Computed values

orthorhombic MgZr5Ru6 in Immm
functional: phonons alone in r2SCAN, at 300 K
r2SCAN electron mean free path at 300 K, including any spin-orbit correction: 27.8 nm
phonon-limited electrical resistivity at 300 K (r2SCAN, including any spin-orbit correction): 5.95 μΩ-cm